DFT results

When CB electrons in KAlTe2 in I4/mcm is calculated with HSE06 + SOC, the thermopower at 900 K for a doping level of 1e+18 cm⁻³ is -528 uV/K, the thermopower at 900 K for a doping level of 1e+19 cm⁻³ is -334 uV/K, the thermopower at 900 K for a doping level of 1e+20 cm⁻³ is -175 uV/K and the thermopower at 900 K for a doping level of 1e+21 cm⁻³ is -87 uV/K. When hole carriers in beta-BaCu4S3 is calculated with r2SCAN + SOC (remark: The undoped crystal's own electrons and holes change the coefficient by 10 μV/K or more up to 10¹⁸ per cm³ at 300 K, up to 10¹⁹ at 600 K and up to 10²⁰ at 900 K, and the second set's often at heavier doping and lower temperature too. Those values, of which some even have their sign reversed, hang on the gap, and on giving electrons and holes the same relaxation time. r2SCAN usually makes a gap too narrow. HSE06 gives these bands a gap of 0.88 eV), the thermopower at 900 K for a doping level of 1e+18 cm⁻³ is -20 uV/K, the thermopower at 900 K for a doping level of 1e+19 cm⁻³ is 44 uV/K, the thermopower at 900 K for a doping level of 1e+20 cm⁻³ is 203 uV/K and the thermopower at 900 K for a doping level of 1e+21 cm⁻³ is 91 uV/K. We ran r2SCAN + SOC on hole carriers in TiSnS3 in Pnma (remark: The undoped crystal's own electrons and holes change the coefficient by 10 μV/K or more up to 10¹⁹ per cm³ at 600 K and up to 10²⁰ at 900 K, and the second set's often at heavier doping and lower temperature too. Those values hang on the gap, and on giving electrons and holes the same relaxation time. r2SCAN usually makes a gap too narrow. HSE06 gives these bands a gap of 0.82 eV) and found that its thermopower at 900 K for a doping level of 1e+18 cm⁻³ is 55 uV/K, its thermopower at 900 K for a doping level of 1e+19 cm⁻³ is 102 uV/K, its thermopower at 900 K for a doping level of 1e+20 cm⁻³ is 204 uV/K and its thermopower at 900 K for a doping level of 1e+21 cm⁻³ is 76 uV/K. When CB electrons in LiCaSb in Pnma is calculated with HSE06 + SOC, the thermopower at 900 K for a doping level of 1e+18 cm⁻³ is -658 uV/K, the thermopower at 900 K for a doping level of 1e+19 cm⁻³ is -477 uV/K, the thermopower at 900 K for a doping level of 1e+20 cm⁻³ is -283 uV/K and the thermopower at 900 K for a doping level of 1e+21 cm⁻³ is -114 uV/K. When hole carriers in CaSc2Te4 in P2/m is calculated with r2SCAN + SOC (remark: The undoped crystal's own electrons and holes change the coefficient by 10 μV/K or more up to 10¹⁸ per cm³ at 300 K, up to 10¹⁹ at 600 K and up to 10²⁰ at 900 K, and the second set's often at heavier doping and lower temperature too. Those values hang on the gap, and on giving electrons and holes the same relaxation time. r2SCAN usually makes a gap too narrow. HSE06 gives these bands a gap of 0.54 eV), the thermopower at 900 K for a doping level of 1e+18 cm⁻³ is 13 uV/K, the thermopower at 900 K for a doping level of 1e+19 cm⁻³ is 75 uV/K and the thermopower at 900 K for a doping level of 1e+20 cm⁻³ is 157 uV/K. We ran r2SCAN + SOC on CB electrons in dilead trioxide (Pb2O3) in Cmcm and found that its thermopower at 900 K for a doping level of 1e+18 cm⁻³ is -555 uV/K, its thermopower at 900 K for a doping level of 1e+19 cm⁻³ is -362 uV/K, its thermopower at 900 K for a doping level of 1e+20 cm⁻³ is -179 uV/K and its thermopower at 900 K for a doping level of 1e+21 cm⁻³ is -74 uV/K. When CB electrons in pyrite-type silicon diarsenide in Pa-3 is calculated with r2SCAN + SOC (remark: The undoped crystal's own electrons and holes change the coefficient by 10 μV/K or more up to 10²¹ per cm³ at 300 K, up to 10²¹ at 600 K and up to 10²¹ at 900 K, and the second set's often at heavier doping and lower temperature too. Those values, of which some even have their sign reversed, hang on the overlap, and on giving electrons and holes the same relaxation time. r2SCAN can close a real gap. HSE06 gives these bands no gap), the thermopower at 900 K for a doping level of 1e+18 cm⁻³ is 11 uV/K, the thermopower at 900 K for a doping level of 1e+19 cm⁻³ is 11 uV/K, the thermopower at 900 K for a doping level of 1e+20 cm⁻³ is 10 uV/K and the thermopower at 900 K for a doping level of 1e+21 cm⁻³ is 0 uV/K. When CB electrons in InAsS3 in Cmc2_1 is calculated with r2SCAN + SOC (remark: The undoped crystal's own electrons and holes change the coefficient by 10 μV/K or more up to 10¹⁸ per cm³ at 900 K, and the second set's often at heavier doping and lower temperature too. Those values hang on the gap, and on giving electrons and holes the same relaxation time. r2SCAN usually makes a gap too narrow. HSE06 gives these bands a gap of 1.48 eV), the thermopower at 900 K for a doping level of 1e+18 cm⁻³ is -599 uV/K, the thermopower at 900 K for a doping level of 1e+19 cm⁻³ is -420 uV/K, the thermopower at 900 K for a doping level of 1e+20 cm⁻³ is -233 uV/K and the thermopower at 900 K for a doping level of 1e+21 cm⁻³ is -100 uV/K.